First-principles data

With HSE06-D3(BJ)//r2SCAN+rVV10, we obtain for the etch step (*O)3SiH + HCl(g) → (*O)3SiCl + H2(g) (HCl replacing H) on hydroxylated (101) face of α-cristobalite (SiO₂) bearing 4.9 Q³ silanols per nm² (1.63 nm² supercell) (remark: r2SCAN+rVV10 missed its lab check on barriers) an activation barrier (from the adsorbed state) of 1.80 eV, a transition-state energy (relative to the separated reactants) of 1.30 eV and a reverse barrier (from the adsorbed products) of 2.28 eV.

With DFT-PBEsol, we obtain for LiRhGa2 [Fm-3m] (remark: not checked against measurements) a product ρλ of resistivity and mean free path (constant mean free path) of 7.98 ×10⁻¹⁶ Ω m².

Calculations on the CH₂CHCHCH₂O + O → CH₂CHCCH₂O + OH reaction with all species adsorbed on Ru(10-11) with rev-vdW-DF2 (remark: this method missed its lab check) yield an activation barrier from the separately adsorbed reactants of 1.20 eV.

With rev-vdW-DF2//r2SCAN+rVV10, we obtain for the etch step *NbO + *F → NbOF(g) (the Nb is an adatom, and takes F from the terrace) on Nb(110) with 7.3 F/nm² on the terrace (surface unit cell of 1.23 nm²) (remark: not checked against measurements; the open-shell product is less sure) a desorption energy of the gaseous product of 4.62 eV and a desorption energy of the gaseous product (from its lowest adsorbed form found) of 4.93 eV.

Calculations on e + Si(OH)₃ → OH + Si(OH)₂+ + 2e (dissociative ionization, gas phase) with r2SCAN-D4//ωB97X-D3(BJ) (remark: not checked against measurements) yield a thermochemical threshold energy at 0 K of 12.39 eV.

With ωB97M-V//r2SCAN+rVV10, we obtain for the reaction O-H* + Hf(OtBu)4 → O-Hf(OtBu)3* + tBuOH (Hf(OtBu)4 = tetrakis(tert-butoxo)hafnium) at a full inhibitor layer of butylphosphonic acid (bound by BuPO3H2 + OH* → PC4H10O3* + H2O; 3.3 per nm²) on amorphous HfO2 with 6.7 OH per nm² (1.19 nm² cell) (remark: not checked against measurements; from a constrained structure, not a true saddle; one patch of a glass that a learned potential made; other bonds change too) a transition-state energy (relative to the separated reactants) of 5.49 eV and a shift of the transition-state energy by the inhibitor (inhibited less uninhibited surface, each at its best site) of 7.62 eV.

With DFT (r2SCAN), we obtain for a Li dopant on a Ti site (LiTi) in rutile titanium dioxide [P4₂/mnm, tetragonal] (remark: this charge state isn't settled) a local moment on the Li atom (charge 0, in its PAW sphere) of 0.00 μB.

With r2SCAN+rVV10, we obtain for an m-Hf₀.₅Zr₀.₅O₂ (100) slab in vacuum (P21/c, 6 cation layers) (clean (2×1) slab, Hf planes alternating with Zr planes) (remark: not checked against measurements; the k-mesh can miss a band edge) an ionisation energy (mean of both faces) of 7.53 eV, an electron affinity (mean of both faces) of 3.54 eV and a theoretical band gap (counting any surface states) of 4.0 eV.

Calculations on MoCl5 adsorbed on a full inhibitor layer of pivalic acid (bound by tBuCOOH + NH2* → C5H9O2* + NH3; 3.4 per nm²), less one molecule per cell, on amorphous Si3N4 with 4.3 NH2 and 4.3 NH per nm² (1.16 nm² cell) with optB88-vdW//r2SCAN+rVV10 (remark: not checked against measurements; one patch of a glass that a learned potential made; the slab has a lower form) yield a molecular adsorption energy (negative if bound) of -1.30 eV.

With LAK on r2SCAN geometries, we obtain for a Zn atom (bonded to 4 O; 3.80 Å from the defect) at an O vacancy holding two H (charge 0; as two H on metals; the missing O was bonded to 4 In; nearest metals In at 2.1 Å, In at 2.2 Å, In at 2.7 Å, In at 3.0 Å and In at 3.5 Å) in amorphous ternary oxide containing indium and zinc in a mole ratio of 2 to 1 (remark: such values missed their lab check; a learned potential made the glass; the structure isn't a minimum in HSE06) a quadrupole coupling C_Q of ⁶⁷Zn of -15.2 MHz.

With LAK on r2SCAN geometries, we obtain for an In atom (neighbours O at 2.05, 2.11, 2.11, 2.21 and 2.38 Å; nearest metal Ga at 3.02 Å; 2.8 Å from the defect) at an O vacancy holding one H (charge 0; as H on metal; the missing O was bonded to 3 In and 1 Zn; nearest metals In at 2.1 Å, Zn at 2.3 Å, In at 2.5 Å, In at 2.8 Å and Ga at 3.0 Å) in InGaZnO₄ in the amorphous state (remark: not checked against measurements; a learned potential made the glass; the isotropic part lacks core polarization; this form is never the stable one in HSE06) an isotropic ¹¹⁵In hyperfine coupling of 112 MHz, a principal ¹¹⁵In hyperfine value (smallest in size) of 109 MHz, a principal ¹¹⁵In hyperfine value (middle in size) of 109 MHz and a principal ¹¹⁵In hyperfine value (largest in size) of 118 MHz.

With DFT (r2SCAN), we obtain for epsilon-zirconium dihydride a lattice constant a of 3.521 Å and a lattice constant c of 4.433 Å. Experimentally, it has a = 3.519 Å (tetragonal, 298 K, body-centred tetragonal cell).